First-principles data

Mo2WB6 (No. 166) was studied in WC (remark: doubtful: it includes the strain energy of another functional's geometry), where its mixing energy relative to MoB2 and WB2 in the P6/mmm structure equals -13.09 meV/atom.